DFT results

Ce-doped tetragonal Hf0.5Zr0.5O2 (P42/nmc) with 6.25% of the cation sites substituted, coherent with the (111) plane of the polar phase at +2% biaxial strain, in its own most stable orientation, one SQS supercell (Hf15Zr15Ce2O64) | r²SCAN (remark: the same calculation in r2SCAN+rVV10 missed its lab check; the tetragonal cell is distorted, and is tetragonal only on average) | direction-averaged clamped-strain static permittivity: 30.1 | static permittivity normal to the film at fixed strain, with its fourfold axis at about 55° to the film's normal: 27.2 | lowest principal clamped static permittivity ε^S: 19.9 | intermediate principal low-frequency dielectric constant at constant strain, ionic plus electronic: 31.7 | highest principal static k value at fixed strain: 38.5
superlattice of alternating (111) layers of perovskite SrTiO3 and CaTiO3, 1 and 1 cation planes in turn, stress-free, space group Pmn21, pseudocubic axes a ≤ b ≤ c, single domain at 0 K and fixed strain | r2SCAN+rVV10 with PBEsol's Born charges and ε∞ (remark: this method missed its lab check; functionals disagree over twofold along one direction; the cell is polar, so this may be a frozen ferroelectric's response; omits the quantum motion that keeps real SrTiO3 non-polar) | avg. static dielectric constant κ: 376 | out-of-plane static dielectric constant: 311 | static dielectric constant along a: 670 | static relative permittivity along the b axis: 229 | c-axis static κ: 229
tetragonal P42/nmc ZrO2, lattice-matched to the polar phase's (111) plane under -2% biaxial strain, in its own preferred orientation by energy | DFT-LDA (remark: the same calculation in r2SCAN+rVV10 missed its lab check) | direction-averaged clamped-strain static permittivity: 39.1 | static permittivity normal to the film at fixed strain, with its fourfold axis at about 55° to the film's normal: 49.6 | lowest principal clamped static permittivity ε^S: 20.2 | intermediate principal low-frequency dielectric constant at constant strain, ionic plus electronic: 36.2 | highest principal static k value at fixed strain: 60.9
monoclinic P21/c Hf0.5Zr0.5O2 with 3.12% cation-site Ba doping and 1.56% of O sites vacant for charge compensation, coherent with the (001) plane of the polar phase at +1% biaxial strain, in its own most stable orientation, one SQS supercell (Zr16Hf15BaO63) | r2SCAN+rVV10 (remark: not checked against measurements) | direction-averaged clamped-strain static permittivity: 19.6 | strain-clamped static relative permittivity normal to the film, longest cell axis out of plane and unique twofold axis in plane: 16.4 | ε∞ (mean): 4.75 | lowest principal clamped static permittivity ε^S: 16.0 | intermediate principal low-frequency dielectric constant at constant strain, ionic plus electronic: 21.3 | highest principal static k value at fixed strain: 21.5
tetragonal (P42/nmc) phase of Hf0.5Zr0.5O2 doped with Ga on 6.25% of cation sites, with 1.56% of the O sites vacant for charge compensation, coherent with the (111) plane of the polar phase at 0% biaxial strain, in its own most stable orientation, one SQS supercell (Hf15Zr15Ga2O63) | r²SCAN (remark: the same calculation in r2SCAN+rVV10 missed its lab check; the tetragonal cell is distorted, and is tetragonal only on average; linear only in small fields) | direction-averaged clamped-strain static permittivity: 50.2 | static permittivity normal to the film at fixed strain, with its fourfold axis at about 55° to the film's normal: 45.3 | lowest principal clamped static permittivity ε^S: 19.3 | intermediate principal low-frequency dielectric constant at constant strain, ionic plus electronic: 58.7 | highest principal static k value at fixed strain: 72.4
tetragonal (P42/nmc) Hf0.5Zr0.5O2 with Sr on 6.25% of the cation sites and compensating vacancies on 3.12% of the O sites, clamped to the polar phase's (001) plane at -2% biaxial strain, in its own lowest orientation, one quasi-random Hf15Zr15Sr2O62 cell | r2SCAN+rVV10 (remark: this method missed its lab check; the tetragonal cell is distorted, and is tetragonal only on average) | direction-averaged clamped-strain static permittivity: 29.2 | out-of-plane static dielectric constant at fixed strain, with the fourfold axis along the film normal: 27.2 | lowest principal clamped static permittivity ε^S: 23.8 | intermediate principal low-frequency dielectric constant at constant strain, ionic plus electronic: 28.7 | highest principal static k value at fixed strain: 35.0
O-deficient Ge-doped monoclinic Hf0.5Zr0.5O2 (P21/c), 6.25% of cations replaced by Ge and 1.56% of O sites vacant without charge compensation, zero stress, one Hf15Zr15Ge2O63 special quasirandom structure (SQS) | r2SCAN+rVV10 (remark: not checked against measurements) | direction-averaged clamped-strain static permittivity: 18.4 | ε∞ (mean): 4.76 | lowest principal clamped static permittivity ε^S: 15.6 | intermediate principal low-frequency dielectric constant at constant strain, ionic plus electronic: 18.9 | highest principal static k value at fixed strain: 20.7
cation–anion codoped Pca2₁ ZrO2 (La on 6.25% of cation sites, H on 3.12% of anion sites), zero stress, one Zr30La2O62H2 special quasirandom structure (SQS) | GGA-PBEsol | direction-averaged clamped-strain static permittivity: 26.5 | ε11^S (static, a = long axis): 22.6 | εb at fixed strain (static): 28.6 | static relative permittivity εr along the polar c-axis at constant strain: 28.3
tetragonal (P42/nmc) phase of ZrO2 doped with Ga on 6.25% of cation sites, with 1.56% of the O sites vacant for charge compensation, coherent with the (111) plane of the polar phase at +3% biaxial strain, in its own most stable orientation, one SQS supercell (Zr30Ga2O63) | r2SCAN+rVV10 (remark: this method missed its lab check; the tetragonal cell is distorted, and is tetragonal only on average) | direction-averaged clamped-strain static permittivity: 42.5 | static permittivity normal to the film at fixed strain, with its fourfold axis at about 55° to the film's normal: 29.8 | lowest principal clamped static permittivity ε^S: 19.1 | intermediate principal low-frequency dielectric constant at constant strain, ionic plus electronic: 36.2 | highest principal static k value at fixed strain: 72.2
monoclinic P21/c ZrO2 with 6.25% cation-site Al doping and 1.56% of O sites vacant for charge compensation, coherent with the (001) plane of the polar phase at 0% biaxial strain, in its own most stable orientation, one SQS supercell (Zr30Al2O63) | r2SCAN+rVV10 (remark: not checked against measurements) | direction-averaged clamped-strain static permittivity: 19.2 | strain-clamped static relative permittivity normal to the film, longest cell axis out of plane and unique twofold axis in plane: 16.3 | ε∞ (mean): 4.79 | lowest principal clamped static permittivity ε^S: 16.0 | intermediate principal low-frequency dielectric constant at constant strain, ionic plus electronic: 20.4 | highest principal static k value at fixed strain: 21.4
monoclinic P21/c ZrO2 with 12.5% cation-site Fe doping and 3.12% of O sites vacant for charge compensation, zero stress, one Zr28Fe4O62 special quasirandom structure (SQS) | DFT-LDA (remark: the gap is narrow, which makes responses unsure) | direction-averaged clamped-strain static permittivity: 21.3 | lowest principal clamped static permittivity ε^S: 17.7 | intermediate principal low-frequency dielectric constant at constant strain, ionic plus electronic: 22.3 | highest principal static k value at fixed strain: 23.9
tetragonal (P42/nmc) phase of ZrO2 doped with Gd on 12.5% of cation sites, with 3.12% of the O sites vacant for charge compensation, zero stress, one Zr28Gd4O62 special quasirandom structure (SQS) | DFT-LDA (remark: the same calculation in r2SCAN+rVV10 missed its lab check; the cell is held, and may deform if free) | direction-averaged clamped-strain static permittivity: 34.3 | lowest principal clamped static permittivity ε^S: 27.3 | intermediate principal low-frequency dielectric constant at constant strain, ionic plus electronic: 36.0 | highest principal static k value at fixed strain: 39.7